Calculated properties

Ba2Nb2O7 in Cmcm by r²SCAN => depth of the in-gap state of the self-trapped hole 2.35 eV, self-trapping energy for holes 0.69 eV
Cu2Al2Se3S in C2, no. 5 by r2SCAN+rVV10 => shear modulus G 33 GPa, Young's modulus of elasticity 86 GPa
TbZrSb in I4/mmm, no. 139 by PBEsol => V/N 24 A^3/atom
Ba3Ta2S7 in I4/mmm, no. 139 by r²SCAN => bulk modulus 77 GPa
Zn3Se2S in Cc, no. 9 by r²SCAN => net magnetic moment μ 0.0 μ_B/atom
pyrite-type AuSb2 by r2SCAN+rVV10 => bulk modulus 87 GPa
MnAl2Si in P4_2nm, no. 102 by r²SCAN => bulk modulus 118 GPa
HfTeSe4 in P2/m, no. 10 by r2SCAN+D4 => D_calc 6.33 g/cc